First-principles data

According to r²SCAN+rVV10, a T-phase (P4mm) PbZr0.5Ti0.5O3 (001) layer between two grounded Ir (001) contacts (16 cation planes thick, ending in (Zr,Ti)O2 below and PbO above, ordered alloy, fcc Ir strained to fit the film, abrupt single-domain model) (remark: not checked against measurements) has a min. principal electrode strain for lattice matching to the film (tensile > 0) of 3.7 % and an algebraically larger principal strain of the electrode made commensurate with the film (compression negative) of 3.7 %.

According to r²SCAN+rVV10, a wurtzite-structured Al0.86B0.14N(0001) thin film with molybdenum-terminated MoN(0001) top and bottom electrodes shorted together (8 cation planes thick, ordered alloy with zigzag chains of the rarer cation, NiAs-type MoN strained to fit the film, single domain) (remark: not checked against measurements) has a min. principal electrode strain for lattice matching to the film (tensile > 0) of -6.4 % and an algebraically larger principal strain of the electrode made commensurate with the film (compression negative) of -6.1 %.

According to r²SCAN+rVV10, a shorted capacitor of wurtzite Zn0.67Mg0.33O (0001) between N-ended VN(111) electrodes (8 cation planes thick, ordered alloy with zigzag chains of the rarer cation, rock-salt VN strained to fit the film, abrupt single-domain model) (remark: not checked against measurements) has a min. principal electrode strain for lattice matching to the film (tensile > 0) of -3.2 % and an algebraically larger principal strain of the electrode made commensurate with the film (compression negative) of -3.2 %.

According to r²SCAN+rVV10, a shorted capacitor of wurtzite ZnO (0001) between Ni(111) electrodes (8 cation planes thick, fcc Ni strained to fit the film, abrupt single-domain model) (remark: not checked against measurements) has a min. principal electrode strain for lattice matching to the film (tensile > 0) of -0.5 % and an algebraically larger principal strain of the electrode made commensurate with the film (compression negative) of -0.5 %.

According to r²SCAN+rVV10, a wurtzite Al0.86Sc0.14N(0001) film sandwiched between two Ir(111) electrodes under short-circuit boundary conditions (8 cation planes thick, ordered alloy with zigzag chains of the rarer cation, fcc Ir strained to fit the film, abrupt single-domain model) (remark: not checked against measurements) has a min. principal electrode strain for lattice matching to the film (tensile > 0) of 2.6 % and an algebraically larger principal strain of the electrode made commensurate with the film (compression negative) of 2.9 %.

According to r²SCAN+rVV10, a capacitor stack at 0 V (film: wurtzite Al0.86Sc0.14N (0001), both electrodes: Co (0001)) (8 cation planes thick, ordered alloy with zigzag chains of the rarer cation, hcp Co strained to fit the film, abrupt single-domain model) (remark: not checked against measurements) has a min. principal electrode strain for lattice matching to the film (tensile > 0) of -2.0 % and an algebraically larger principal strain of the electrode made commensurate with the film (compression negative) of -1.7 %.

According to r²SCAN+rVV10, a T-phase (P4mm) KNbO3 (001) layer between two grounded Pt (001) contacts (16 cation planes thick, ending in NbO2 below and KO above, fcc Pt strained to fit the film, abrupt single-domain model) (remark: not checked against measurements) has a min. principal electrode strain for lattice matching to the film (tensile > 0) of 0.9 % and an algebraically larger principal strain of the electrode made commensurate with the film (compression negative) of 0.9 %.